Calculated properties

hybrid DFT (HSE06) predicts that iron incorporated on the germanium sublattice in rhombohedral GeSb2Te4 (space group R3m, no. 160) (1 in 4) (remark: doubtful) has a net spin moment of the cell of 3.999 μB and a largest spin moment on one atom of 3.483 μB.
vdW-DF-cx gives cubic Sc3Sn (space group Pm-3m, no. 221) a calculated band gap of 0.00 eV.
hybrid DFT (HSE06) predicts that Zr substituting for Hf in ScHf2B6 (space group P-31m) (1 in 12) has a density of states within about 0.4 eV of the Fermi level of 0.139 states/eV per atom.
DFT (PBEsol) predicts that Al substituting for Zn in MgZnRhO4 (space group Imma) (1 in 4) has a density of states within about 0.4 eV of the Fermi level of 0.536 states/eV per atom, a spin polarisation near the Fermi level of -6.84 %, a net spin moment of the cell of 0.691 μB and a largest spin moment on one atom of 0.177 μB.
hybrid DFT (HSE06) gives tetragonal Ca2AgIn8 (space group P4/mmm, no. 123) a density of states within about 0.4 eV of the Fermi level of 0.369 states/eV per atom.
DFT (PBEsol) gives the (100) surface of VPt7 (space group I4/mmm) (3.9 Å film) a surface energy of 2.34 J/m².
EAM (force field) gives Co2Pd2Ni5 (space group C2/m) an elastic Debye temperature of 363.1 K.
rMS-RPBEl predicts that the (100) surface of AuCu2Zn (space group I4/mmm) (3.8 Å film) (remark: doubtful: the k-mesh, or the interpolation on it, may be too coarse) has a density of states within about 0.2 eV of the Fermi level of 0.448 states/eV per atom.
hybrid DFT (HSE06) gives neutral platinum on the titanium site (site 2 of 2) in tetragonal ordered TiPtGe0.25Si0.75 (space group I-42m, no. 121) (24-atom cell) a calculated widest gap near the Fermi level of 0.561 eV and a calculated gap between filled and empty levels of 0.291 eV.
DFT (PBEsol) predicts that orthorhombic Ni2AlSi3 (space group C222_1, no. 20) has a volume of 12.9 Å³ per atom.
DFT-LDA gives monoclinic In6P2As3Sb (space group P2/m, no. 10) a density of states within about 0.4 eV of the Fermi level of 0.485 states/eV per atom.
Hartree-Fock gives orthorhombic CaMgV4O10 (space group Amm2, no. 38) a volume of 13.6 Å³ per atom.
DFT (r2SCAN) predicts that the (100) surface of Ca4Pd2N (space group I4/mmm) (7.0 Å film) (remark: doubtful: it includes the strain energy of another functional's geometry) has a surface energy of 0.68 J/m².
DFT (r2SCAN) predicts that the (001) surface of LaCrF6 (space group Fm-3m) (8.4 Å film) has an electron affinity of 3.80 eV.
DFT (PBEsol) predicts that monoclinic GaAl5P4Sb2 (space group Cm, no. 8) has a volume of 23.1 Å³ per atom.
DFT (PBEsol) predicts that a (001)-oriented monoclinic NiFe2Se4 surface (space group C2/m, no. 12) (10.4 Å film) has a surface energy of 1.31 J/m².
r²SCAN+D3(BJ)-ATM gives Hf substituting for Au in Au3Cu (space group Pm-3m) (1 in 24) a density of states within about 0.4 eV of the Fermi level of 0.332 states/eV per atom.
hybrid DFT (HSE06) predicts that lithium incorporated on the iron sublattice in tetragonal AgFe2GaTe4 (space group I-42m, no. 121) (1 in 8) has a calculated widest gap near the Fermi level of 1.642 eV, a calculated gap between filled and empty levels of 0.000 eV and a largest spin moment on one atom of 3.495 μB.
BEEF-vdW predicts that monoclinic Sr6TeS4Se (space group C2/m, no. 12) (remark: doubtful: it includes the strain energy of another functional's geometry) has an energy of mixing from Sr6S5Se and Sr6Te5Se in the C2/m structure of 27.44 meV/atom.
DFT-LDA gives a (100)-oriented tetragonal AgIn5Sb surface (space group I4mm, no. 107) (4.9 Å film) (remark: doubtful: the cell's symmetry or starting geometry may have kept it from a lower structure) a work function of 4.13 eV.
DFT-LDA gives a (100)-oriented orthorhombic Rh3GeBi2 surface (space group Cmc2_1, no. 36) (11.6 Å film) a work function of 4.55 eV.
hybrid DFT (HSE06) predicts that a (110)-oriented cubic ZrAuGa surface (space group F-43m, no. 216) (8.8 Å film) has a work function of 3.90 eV.
DFT (r2SCAN) predicts that a neutral vacancy on the aluminum sublattice (next to 6 Al, 4 Ni and 4 Pt) in tetragonal RuPtNi2Al4 (space group P4mm, no. 99) (32-atom cell) has a density of states within about 0.4 eV of the Fermi level of 0.364 states/eV per atom.
PET-MAD-S 1.6 (machine-learned potential) predicts that a (001)-oriented tetragonal Zr5Se4 surface (space group I4/m, no. 87) (3.6 Å film) has a surface energy of 1.29 J/m².